Simulation summary

[PBEsol] ScTiNi2 (space group P4/mmm, no. 123): mean density of states in a window of roughly ±0.4 eV centred on EF = 0.983 states/eV per atom
[r2SCAN] L12 Au3Cu, Ge-on-Au substitution, 1 in 24: mean density of states in a window of roughly ±0.4 eV centred on EF = 0.300 states/eV per atom
[optB88-vdW] Hf4Zn5GaAl6 (space group Cm), close pair (remark: doubtful: the average over energy may be far from the value at the Fermi level itself, and can even change the other way): mean density of states in a window of roughly ±0.4 eV centred on EF = 0.273 states/eV per atom
[HSE06] Sc4Si3 (space group I-43d, no. 220), neutral Si monovacancy, 28-atom cell: mean density of states in a window of roughly ±0.4 eV centred on EF = 0.531 states/eV per atom
[PBEsol] Ba2NiCu (space group R3m), neutral Ba vacancy (site 2 of 2), 28-atom cell: mean density of states in a window of roughly ±0.4 eV centred on EF = 0.826 states/eV per atom
[r2SCAN] FeAl2 (space group Fd-3m), Ga substituting for Al (14-fold site), 1 in 16: mean density of states in a window of roughly ±0.4 eV centred on EF = 0.524 states/eV per atom, DOS spin polarization near EF = -58.95 %, M_tot per cell = 10.74 Bohr magnetons, highest spin moment of any atom = 1.525 Bohr magnetons
[vdW-DF2] ordered Hf0.75Ti0.25N (space group P4/mmm, no. 123), C-on-N substitution (next to 2 Hf and 4 Ti), 1 in 16: mean density of states in a window of roughly ±0.4 eV centred on EF = 0.379 states/eV per atom
[PBEsol] Y4InS2 (space group P2_1/m, no. 11), neutral interstitial S, 28-atom cell: mean density of states in a window of roughly ±0.4 eV centred on EF = 0.585 states/eV per atom
[SG4] Ag7Cu (space group P4/mmm, no. 123), neutral Cu monovacancy, 32-atom cell: mean density of states in a window of roughly ±0.4 eV centred on EF = 0.288 states/eV per atom
[LDA] Sr4FeCo3N8 (space group Cm, no. 8): mean density of states in a window of roughly ±0.4 eV centred on EF = 0.620 states/eV per atom
[LDA] AlB7P6As2 (space group P3m1, no. 156): mean density of states in a window of roughly ±0.4 eV centred on EF = 0.150 states/eV per atom
[r2SCAN] FeCoNi6 (space group Fm-3m): mean density of states in a window of roughly ±0.4 eV centred on EF = 0.820 states/eV per atom, DOS spin polarization near EF = -67.59 %, modulus of rigidity (Hill average) = 108.1 GPa, Hill-averaged Young's modulus = 277.8 GPa, elastic modulus C11 = 305.4 GPa, elastic modulus C12 = 170.3 GPa
[HSE06] Heusler MnCo2Si, Ge-on-Co substitution, 1 in 16: mean density of states in a window of roughly ±0.4 eV centred on EF = 0.165 states/eV per atom, DOS spin polarization near EF = 74.22 %, M_tot per cell = 45 Bohr magnetons, highest spin moment of any atom = 3.584 Bohr magnetons
[GAM] Mg5In (space group Cmmm, no. 65): mean density of states in a window of roughly ±0.4 eV centred on EF = 0.451 states/eV per atom
[rVV10] SnPt3S5Te3 (space group P1), Se substituting for Te (site 3 of 3), 1 in 6: mean density of states in a window of roughly ±0.4 eV centred on EF = 0.223 states/eV per atom
[PBEsol] Ba4AuGa (space group P4/mmm, no. 123), La-on-Ba substitution (next to 5 Ba and 4 Ga), 1 in 16: mean density of states in a window of roughly ±0.4 eV centred on EF = 0.953 states/eV per atom
[HSE06] YAsTe (space group P4/nmm, no. 129), neutral Y monovacancy, 48-atom cell (remark: doubtful: the cells may differ in a second way, such as a distortion that only some of them made, so their differences needn't come from the stated change): mean density of states in a window of roughly ±0.4 eV centred on EF = 0.293 states/eV per atom
[r2SCAN] Au3AgZn4 (space group R-3m, no. 166), neutral Au monovacancy (14-fold site), 32-atom cell: mean density of states in a window of roughly ±0.4 eV centred on EF = 0.240 states/eV per atom
[AM05] BaYB12 (space group P4/mmm, no. 123): mean density of states in a window of roughly ±0.4 eV centred on EF = 0.070 states/eV per atom
[PBEsol] Ti2NbIn (space group Fm-3m, no. 225), Zn-on-In substitution, 1 in 8: mean density of states in a window of roughly ±0.4 eV centred on EF = 0.999 states/eV per atom
[HSE06] MoCrC2 (space group P-3m1), Ni substituting for Cr (site 1 of 2), 1 in 8: mean density of states in a window of roughly ±0.4 eV centred on EF = 0.300 states/eV per atom
[r2SCAN] ZrTi2N4 (space group Cmcm, no. 63), Sb-on-Ti substitution, 12.5% Sb: mean density of states in a window of roughly ±0.4 eV centred on EF = 0.074 states/eV per atom
[PBEsol] Ba3Hf2BiO9 (space group P-3), Eu substituting for Ba (site 2 of 2), 1 in 9 (remark: doubtful: the average over energy may be far from the value at the Fermi level itself, and can even change the other way): mean density of states in a window of roughly ±0.4 eV centred on EF = 0.339 states/eV per atom
[HISS] ZrTiSe3Te (space group P3m1), neutral Te-on-Ti antisite, 54-atom cell: mean density of states in a window of roughly ±0.4 eV centred on EF = 0.092 states/eV per atom
[MS-PBEl] Hf4C3O (space group Cmmm, no. 65), neutral C monovacancy (site 1 of 2), 32-atom cell: mean density of states in a window of roughly ±0.4 eV centred on EF = 0.267 states/eV per atom
[r2SCAN] YTiVIr2 (space group F222, no. 22): mean density of states in a window of roughly ±0.4 eV centred on EF = 0.711 states/eV per atom, modulus of rigidity (Hill average) = 51.84 GPa, Hill-averaged Young's modulus = 141.1 GPa, polycrystalline Poisson's ratio ν (Hill average) = 0.361, isotropic aggregate VP = 4.819 km s⁻¹, transverse sound velocity vt of the polycrystalline aggregate = 2.248 km s⁻¹
[r2SCAN+rVV10] Ta4Cr3C7 (space group R3, no. 146), Ti-on-Ta substitution (site 1 of 2), 1 in 8: mean density of states in a window of roughly ±0.4 eV centred on EF = 0.289 states/eV per atom, DOS spin polarization near EF = 24.93 %, M_tot per cell = 14.6 Bohr magnetons, highest spin moment of any atom = 2.336 Bohr magnetons
[HSE06] Mn3Ga2Al (space group Cmmm, no. 65), neutral Mn monovacancy (next to 2 Al, 6 Ga and 4 Mn), 36-atom cell: mean density of states in a window of roughly ±0.4 eV centred on EF = 0.340 states/eV per atom, DOS spin polarization near EF = -31.12 %, M_tot per cell = 59.48 Bohr magnetons, highest spin moment of any atom = 3.951 Bohr magnetons
[HISS] Fe7Co (space group Fm-3m, no. 225): mean density of states in a window of roughly ±0.4 eV centred on EF = 0.488 states/eV per atom, DOS spin polarization near EF = -65.12 %, highest spin moment of any atom = 2.926 Bohr magnetons
[HSE06] Rh2CoAl4 (space group P4/mmm), neutral Al-on-Co antisite, 28-atom cell: mean density of states in a window of roughly ±0.4 eV centred on EF = 0.290 states/eV per atom, DOS spin polarization near EF = 9.91 %, M_tot per cell = 3.124 Bohr magnetons, highest spin moment of any atom = 1.462 Bohr magnetons
[LDA] Cs2AgPbCl6 (space group Fm-3m, no. 225): mean density of states in a window of roughly ±0.4 eV centred on EF = 0.125 states/eV per atom
[HISS] Zr3Pd2In (space group P4/mmm), Pb substituting for In, 1 in 4: mean density of states in a window of roughly ±0.4 eV centred on EF = 0.614 states/eV per atom